TbPoF [P213]; DD-r²SCANH (remark: 4f levels left out); DD-r2SCANH minimum direct gap minus fundamental gap 0.00 eV
Tm2O3 [R-3c]; DD-r²SCANH (remark: 4f levels left out); DD-r2SCANH minimum direct gap minus fundamental gap 0.08 eV
MgGa2GeN4 [Pmn21]; DD-r²SCANH with spin-orbit coupling; DD-r2SCANH minimum direct gap minus fundamental gap 0.00 eV
ordered MgSe0.5S0.5 [R3m]; DD-r²SCANH with spin-orbit coupling; DD-r2SCANH minimum direct gap minus fundamental gap 0.00 eV
B3 BeTe; DD-r²SCANH with spin-orbit coupling; DD-r2SCANH minimum direct gap minus fundamental gap 1.73 eV
Na2SbAsSe4 [C2]; DD-r²SCANH with spin-orbit coupling; DD-r2SCANH minimum direct gap minus fundamental gap 0.17 eV
RuSi2 [Cmce]; DD-r²SCANH with spin-orbit coupling; DD-r2SCANH minimum direct gap minus fundamental gap 0.00 eV
Cs2Ag2Cu2TaVTe8 [P21]; DD-r²SCANH with spin-orbit coupling; DD-r2SCANH minimum direct gap minus fundamental gap 0.18 eV